compound, system, functional, remark, "intrinsic switching field from the maximum slope of the energy path, forward [MV/cm]", backward intrinsic coercive field (maximum-slope estimate from the switching path) [MV/cm]
"layer-ordered wurtzite AlN with B on 8.33% of cation sites, all in every second (0001) cation layer", "Al44B4N48 cell at zero stress, uniform ferroelectric switching through the h-BN-like structure", LDA, the same calculation in r2SCAN+rVV10 missed its lab check; real films switch at far lower fields, 30.9, 30.9
"Pca2₁ ZrO2 with 6.25% Sc on cation sites, compensated by vacancies on 1.56% of O sites", "biaxially strained (-2%) (111) film, single Zr30Sc2O63 SQS, coherent polarization reversal through the tetragonal structure", r²SCAN+rVV10, this method missed its lab check; probably an upper bound; real films switch at far lower fields, 7.4, 7.4
wurtzite Al0.75Sc0.25N with 8.33% Y on the cation sublattice, "ε = -1% (biaxial), (0001) film, Al32Sc12Y4N48 SQS supercell, collective wurtzite-to-wurtzite inversion via the layered-hexagonal geometry", r²SCAN+rVV10, this method missed its lab check; real films switch at far lower fields, 29.6, 28.3
"Pca2₁ ZrO2 with 9.38% Mn on cation sites, compensated by vacancies on 4.69% of O sites", "zero stress, single Zr29Mn3O61 SQS, homogeneous polarization switching via the tetragonal phase", r2SCAN, "the same calculation in r2SCAN+rVV10 missed its lab check; a more distorted form of the stress-free polar phase is lower; probably an upper bound; an electronic state is unsure; the tetragonal structure is no minimum here, so the path may pass by others; real films switch at far lower fields", 5.1, 3.4
polar orthorhombic (Pca21) HfO2 with Al on 6.25% of the cation sites and F on 3.12% of the anion sites, "stress-free, one quasi-random Hf30Al2O62F2 cell, uniform polarization reversal with oxygen crossing the cation planes, through Pbcm", r²SCAN+rVV10, this method missed its lab check; real films switch at far lower fields, 15.6, 13.7
"Pca2_1 HfO2:(La,Y) with 6.25% La and 6.25% Y on the cation sublattice and 3.12% charge-compensating V_O on the O sublattice", "all stresses relaxed to zero, one SQS model Hf28La2Y2O62, homogeneous (not domain-wall) switching with polar and spacer layers swapped", LDA, the same calculation in r2SCAN+rVV10 missed its lab check; real films switch at far lower fields, 13.5, 4.2
"Pca2₁ HfO2 with 3.12% Mg on cation sites, compensated by vacancies on 1.56% of O sites", "biaxially strained (-1%) (001) film, single Hf31MgO63 SQS, coherent polarization reversal through the tetragonal structure", PBEsol, the same calculation in r2SCAN+rVV10 missed its lab check; real films switch at far lower fields, 16.0, 13.7
"Pca2₁ ZrO2 with 6.25% Y on cation sites, compensated by vacancies on 1.56% of O sites", "biaxially strained (-2%) (001) film, single Zr30Y2O63 SQS, coherent polarization reversal through the tetragonal structure", PBEsol, the same calculation in r2SCAN+rVV10 missed its lab check; real films switch at far lower fields, 7.4, 6.8
wurtzite GaN with 8.33% B on the cation sublattice, "ε = +1% (biaxial), (0001) film, Ga44B4N48 SQS supercell, collective wurtzite-to-wurtzite inversion via the layered-hexagonal geometry", LDA, the same calculation in r2SCAN+rVV10 missed its lab check; real films switch at far lower fields, 39.2, 39.7
"Pca2₁ ZrO2 with 3.12% Sr on cation sites, compensated by vacancies on 1.56% of O sites", "biaxially strained (-3%) (001) film, single Zr31SrO63 SQS, coherent polarization reversal through the tetragonal structure", PBEsol, the same calculation in r2SCAN+rVV10 missed its lab check; real films switch at far lower fields, 8.3, 7.1
polar orthorhombic (Pca21) ZrO2 with La on 3.12% of the cation sites and F on 1.56% of the anion sites, "all stresses relaxed to zero, one SQS model Zr31LaO63F, homogeneous (not domain-wall) switching with polar and spacer layers swapped", r2SCAN, the same calculation in r2SCAN+rVV10 missed its lab check; real films switch at far lower fields, 9.4, 8.0
"Pca2₁ Hf0.5Zr0.5O2 with 6.25% Sc on cation sites, compensated by vacancies on 1.56% of O sites", "biaxially strained (0%) (111) film, single Hf15Zr15Sc2O63 SQS, coherent polarization reversal through the tetragonal structure", r²SCAN+rVV10, this method missed its lab check; real films switch at far lower fields, 11.9, 11.2
"Pca2₁ Hf0.5Zr0.5O2 with 18.8% Sb on cation sites, compensated by vacancies on 4.69% of O sites", "cell relaxed to zero stress, single Hf13Zr13Sb6O61 SQS, all units switched together through Pbcm, oxygen penetrating the cation planes", PBEsol, the same calculation in r2SCAN+rVV10 missed its lab check; real films switch at far lower fields, 15.8, 12.9
"Pca2₁ Hf0.5Zr0.5O2 with 6.25% Al on cation sites, compensated by vacancies on 1.56% of O sites", "(111) epitaxial film, biaxial strain of +1%, alloy modelled by one Hf15Zr15Al2O63 SQS, spatially uniform switching where the spacer layers turn polar and the polar layers turn into spacers", PBEsol, the same calculation in r2SCAN+rVV10 missed its lab check; another path to the same state is lower; real films switch at far lower fields, 11.3, 8.1
"Pca2₁ Hf0.5Zr0.5O2 with 3.12% Mg on cation sites, compensated by vacancies on 1.56% of O sites", "biaxially strained (+1%) (111) film, single Zr16Hf15MgO63 SQS, coherent polarization reversal through the tetragonal structure", r²SCAN+rVV10, this method missed its lab check; the tetragonal structure is distorted; real films switch at far lower fields, 11.4, 10.4
polar orthorhombic (Pca21) ZrO2 with Ti on 6.25% of the cation sites, "(111) film at 0% biaxial strain, one quasi-random Zr30Ti2O64 cell, uniform polarization reversal through the tetragonal structure", LDA, the same calculation in r2SCAN+rVV10 missed its lab check; real films switch at far lower fields, 10.4, 10.0